First-principles data

cesium scandium thorium telluride (CsSc₂ThTe₂) (P4mm) | DFT-r2SCAN | rigidity modulus: 21 GPa | E: 53 GPa
VW4Ge3 (I4/mcm) | DFT-r2SCAN | rigidity modulus: 111 GPa | E: 290 GPa
SrPbHfGeO₆ (F4̄3m) | DFT-r2SCAN | rigidity modulus: 92 GPa | E: 237 GPa
alpha-NaFeO2 (R-3m) | DFT-r2SCAN | rigidity modulus: 77 GPa | E: 192 GPa
CaPd₄Al intermetallic (Cmmm) | DFT-r2SCAN | rigidity modulus: 45 GPa | E: 119 GPa
GdGa18B5N24 (P1) | DFT-r2SCAN | rigidity modulus: 95 GPa | E: 244 GPa
potassium actinium oxide (KAcO₂) (R3̄m) | DFT-r2SCAN | rigidity modulus: 33 GPa | E: 84 GPa
La₂Po₂O (Ibam) | DFT-r2SCAN | rigidity modulus: 21 GPa | E: 55 GPa
beryllium sulfide (BeS) (Cc) | DFT-r2SCAN | rigidity modulus: 56 GPa | E: 136 GPa
Ni2Al4Se (R-3m) | DFT-r2SCAN | rigidity modulus: 31 GPa | E: 78 GPa
yttrium bismuth oxide (Y₃BiO₇) (Pnma) | DFT-r2SCAN | rigidity modulus: 71 GPa | E: 180 GPa
Sc₂Hf₆Ga₃C₄Br (P6̄m2) | DFT-r2SCAN | rigidity modulus: 98 GPa | E: 237 GPa
Mo₂SbAs₃Te₄ (P3m1) | r2SCAN+rVV10 | rigidity modulus: 19 GPa | E: 48 GPa
chromium boride (Cr₃B₂) (Cmmm) | DFT-r2SCAN | rigidity modulus: 201 GPa | E: 458 GPa
titanium tin oxide (Ti₂SnO₆) (I4₁/amd) | r2SCAN+U | rigidity modulus: 56 GPa | E: 153 GPa
BaP₂N₄ (P6₃22) | r2SCAN+rVV10 | rigidity modulus: 81 GPa | E: 209 GPa